formula  system  functional  remark  result
neutral Co atom interacting with a neutral Lu atom in vacuum  spin-polarized (unrestricted), lowest state found  scalar-relativistic r2SCAN  spin-contaminated, so the true ground state's may differ  net number of unpaired spins (0.3 Å apart) 0.00; net number of unpaired spins (0.8 Å apart) 0.00; net number of unpaired spins (1.3 Å apart) 0.00
neutral Be atom interacting with a neutral Y atom in vacuum  spin-polarized (unrestricted), lowest state found  scalar-relativistic CCSD(T)  unlike r2SCAN's  net number of unpaired spins (0.2 Å apart) 1; net number of unpaired spins (0.25 Å apart) 1
neutral Be atom interacting with a neutral Ta atom in vacuum  spin-polarized (unrestricted), lowest state found  scalar-relativistic Hartree-Fock  unlike r2SCAN's  net number of unpaired spins (0.35 Å apart) 3; net number of unpaired spins (1.5 Å apart) 7; net number of unpaired spins (1.6 Å apart) 7; net number of unpaired spins (1.8 Å apart) 3; net number of unpaired spins (2 Å apart) 3
an isolated pair of neutral Sb and Te atoms  lowest electronic state found, spin-unrestricted  scalar-relativistic LDA  unlike r2SCAN's  net number of unpaired spins (0.7 Å apart) 1
neutral Li atom interacting with a neutral Cr atom in vacuum  spin-polarized (unrestricted), lowest state found  scalar-relativistic Hartree-Fock  unlike r2SCAN's  net number of unpaired spins (0.2 Å apart) 1; net number of unpaired spins (0.25 Å apart) 1; net number of unpaired spins (1 Å apart) 5; net number of unpaired spins (1.1 Å apart) 5
neutral Lu atom interacting with a neutral W atom in vacuum  spin-polarized (unrestricted), lowest state found  scalar-relativistic Hartree-Fock  unlike r2SCAN's  net number of unpaired spins (0.45 Å apart) 3; net number of unpaired spins (1.6 Å apart) 3; net number of unpaired spins (2 Å apart) 5; net number of unpaired spins (2.2 Å apart) 5
neutral C atom interacting with a neutral Zr atom in vacuum  spin-polarized (unrestricted), lowest state found  scalar-relativistic MP2  unlike r2SCAN's  net number of unpaired spins (0.5 Å apart) 2; net number of unpaired spins (0.6 Å apart) 2
an isolated pair of neutral K and Ga atoms  lowest electronic state found, spin-unrestricted  scalar-relativistic r2SCAN  -  net number of unpaired spins (1.8 Å apart) 2; net number of unpaired spins (2 Å apart) 2; net number of unpaired spins (2.2 Å apart) 2; net number of unpaired spins (2.4 Å apart) 2; net number of unpaired spins (2.6 Å apart) 2; net number of unpaired spins (2.8 Å apart) 2
neutral Co atom interacting with a neutral Ge atom in vacuum  spin-polarized (unrestricted), lowest state found  scalar-relativistic r2SCAN  -  net number of unpaired spins (0.25 Å apart) 1; net number of unpaired spins (0.3 Å apart) 3; net number of unpaired spins (0.35 Å apart) 1; net number of unpaired spins (0.4 Å apart) 1; net number of unpaired spins (0.45 Å apart) 1; net number of unpaired spins (0.5 Å apart) 1
an isolated pair of neutral F and La atoms  lowest electronic state found, spin-unrestricted  scalar-relativistic r2SCAN  spin-contaminated, so the true ground state's may differ  net number of unpaired spins (0.7 Å apart) 2; net number of unpaired spins (0.8 Å apart) 0.00; net number of unpaired spins (0.9 Å apart) 0.00; net number of unpaired spins (1.2 Å apart) 0.00; net number of unpaired spins (1.3 Å apart) 0.00; net number of unpaired spins (1.4 Å apart) 0.00
an isolated pair of neutral Cu and Re atoms  lowest electronic state found, spin-unrestricted  scalar-relativistic CCSD(T)  unlike r2SCAN's  net number of unpaired spins (1.6 Å apart) 6
neutral Xe atom interacting with a neutral Bi atom in vacuum  spin-polarized (unrestricted), lowest state found  scalar-relativistic LDA  unlike r2SCAN's  net number of unpaired spins (0.9 Å apart) 3; net number of unpaired spins (2.8 Å apart) 1
Ba–Ba pair (neutral atoms, isolated)  spin-polarized (unrestricted), lowest state found  scalar-relativistic r2SCAN  -  net number of unpaired spins (0.4 Å apart) 2; net number of unpaired spins (0.45 Å apart) 2; net number of unpaired spins (0.5 Å apart) 0.00; net number of unpaired spins (0.6 Å apart) 0.00; net number of unpaired spins (0.8 Å apart) 4; net number of unpaired spins (0.9 Å apart) 2
neutral Nb atom interacting with a neutral La atom in vacuum  spin-polarized (unrestricted), lowest state found  scalar-relativistic ωB97M-V  unlike r2SCAN's  net number of unpaired spins (1.2 Å apart) 0.00; net number of unpaired spins (1.4 Å apart) 2; net number of unpaired spins (1.5 Å apart) 2; net number of unpaired spins (1.6 Å apart) 2; net number of unpaired spins (1.8 Å apart) 2; net number of unpaired spins (2 Å apart) 2
free cadmium atom  lowest-energy state found with spin polarization allowed  scalar-relativistic r2SCAN  -  net number of unpaired spins 0.00; highest occupied orbital energy -5.84 eV
neutral Mn atom interacting with a neutral Lu atom in vacuum  spin-polarized (unrestricted), lowest state found  scalar-relativistic r2SCAN  -  net number of unpaired spins (0.3 Å apart) 2; net number of unpaired spins (0.35 Å apart) 2; net number of unpaired spins (0.4 Å apart) 0.00; net number of unpaired spins (0.45 Å apart) 0.00; net number of unpaired spins (0.5 Å apart) 0.00; net number of unpaired spins (0.6 Å apart) 0.00